{"formula": "ZnCd2Hg3P12", "sg": "#20", "xc": "r2SCAN+rVV10", "net magnetic moment [μB/atom]": 0.00}
{"formula": "BeHgTe2", "sg": "#26", "xc": "r2SCAN+rVV10", "net magnetic moment [μB/atom]": 0.00}
{"formula": "Pd3ZnO7", "sg": "#148", "xc": "DFT-r2SCAN", "net magnetic moment [μB/atom]": 0.00}
{"formula": "ordered Sn3As3.5P0.5", "sg": "#5", "xc": "r2SCAN+rVV10", "net magnetic moment [μB/atom]": 0.00}
{"formula": "Be3Ni2Si", "sg": "#156", "xc": "DFT-r2SCAN", "net magnetic moment [μB/atom]": 0.00}
{"formula": "MgLiBS3", "sg": "#9", "xc": "HSEsol", "net magnetic moment [μB/atom]": 0.00}
{"formula": "B3P3H12F4", "sg": "#1", "xc": "r2SCAN+rVV10", "net magnetic moment [μB/atom]": 0.00}
{"formula": "CdDy2Ge2", "sg": "#127", "xc": "DFT-PBEsol", "remark": "4f moments left out", "net magnetic moment [μB/atom]": 0.00}
{"formula": "ordered MgSn0.5Ge0.5N2", "sg": "#7", "xc": "DFT-r2SCAN", "net magnetic moment [μB/atom]": 0.00}
{"formula": "TiPtO4", "sg": "#109", "xc": "r2SCAN+U", "net magnetic moment [μB/atom]": 0.00}
{"formula": "GaZn5", "sg": "#187", "xc": "DFT-r2SCAN", "net magnetic moment [μB/atom]": 0.00}
{"formula": "CuCa2TeO6", "sg": "#14", "xc": "r2SCAN+U", "net magnetic moment [μB/atom]": 0.00}
{"formula": "Na2SbAsSe4", "sg": "#5", "xc": "r2SCAN+rVV10", "net magnetic moment [μB/atom]": 0.00}
{"formula": "IrSr3", "sg": "#63", "xc": "optB86b-vdW", "net magnetic moment [μB/atom]": 0.00}
{"formula": "HfGaBeN3", "sg": "#9", "xc": "DFT-r2SCAN", "net magnetic moment [μB/atom]": 0.00}
{"formula": "RuReP", "sg": "#62", "xc": "DFT-r2SCAN", "net magnetic moment [μB/atom]": 0.00}